crystal; space group; case; method; remark; result
Zr4Te5S; C2/m; (010) in-plane biaxial strain of +1.5%; r2SCAN meta-GGA; -; "a 17.81 angstrom; b-axis lattice constant 3.880 angstrom; c 8.132 angstrom; volumetric mass density 6.263 g/cm^3; average nearest-neighbor distance ⟨dNN⟩ 2.736 angstrom; min. S–1NN distance 2.518 angstrom"
Sr3Al3Si2SbO14; P321; -1.5% biaxial strain in the (0001) plane; DFT (PBEsol); -; "E_strain 3.508 meV per atom; average of the two in-plane principal stresses (tension taken as positive) -2.749 GPa"
Sn5SSe8Te; P3m1; -; r2SCAN+D3(BJ); -; "volumetric mass density 5.780 g/cm^3; average nearest-neighbor distance ⟨dNN⟩ 2.715 angstrom; a 3.832 angstrom; c 31.29 angstrom; average distance from the Sn site to its 6 nearest neighbors 2.724 angstrom"
W3As4; I4/mmm; in the unit cell of W3Si4; HSE06 hybrid DFT; -; density of states within about 0.2 eV of the Fermi energy 0.410 states/eV per atom
HfTi2SSe5; P3m1; -; HSE06+D3(BJ); doubtful: it includes the strain energy of another functional's geometry; formation energy from the elements -1.4 eV atom⁻¹
Ti2NbCu6; P6/mmm; -; PET-MAD-S 1.6 (machine-learned potential); -; "C44 17.60 GPa; Poisson's ratio (Hill) 0.353; longitudinal sound velocity vl (polycrystalline) 4.883 km s⁻¹; isotropic aggregate VS 2.329 km s⁻¹; Debye temperature from elastic wave velocities 329.7 K"
Sc6Cu2ZnAg3; I4mm; -; r2SCAN meta-GGA; without LO-TO splitting; maximum zone-center phonon frequency (no LO-TO splitting) 233 cm^-1
Ta4V6GeSi; P-3m1; +1% biaxial strain in the (0001) plane; r2SCAN meta-GGA; -; relative change in the (0001) interplanar spacing -0.863 %